* Hf3TaSe6Te2 [P2/m]: rVV10 bulk modulus B 34 GPa
* otavite (CdCO3) [R-3c], at 4.5 GPa: r²SCAN relative change in volume ΔV/V0 -4.051 %
* Ta₂PbO₆ [C2/m]: HSEsol cell volume per atom 14.6 Å³/atom
* NbTi₃C₄ [R3̄m]: GFN1-xTB (tight binding) (remark: without LO-TO splitting) highest optical phonon frequency at Γ 620 1/cm